Calculated properties

a free-standing (001) film of 6 cation layers cut from anatase (I41/amd) TiO2, 2×2 cell, with 1 × (O replaced by 2 F) on each face per 57 Å² cell | LDA on r²SCAN+rVV10 geometries (remark: not checked against measurements; these methods wrongly put other TiO2 phases below rutile) | energy relative to the bulk rutile (P42/mnm) phase and free HF and H2O at 0 K 162.4 meV per cation | total energy of the uncleaved crystal relative to that of bulk rutile (space group P42/mnm) -35.8 meV per cation